First-principles data

Co2Al2PbSi (#74)
functional: PBEsol+DMFT
largest lasting moment of a d shell in the paramagnet: 0.289 μB
largest instantaneous moment of a d shell: 1.345 μB
mass enhancement of the quasiparticles: 1.531

CaTiO3 (R3c)
functional: evGW@r²SCAN
computed band gap: 5.5 eV
measured: CaTiO3 (Pnma): band gap = 3.4 eV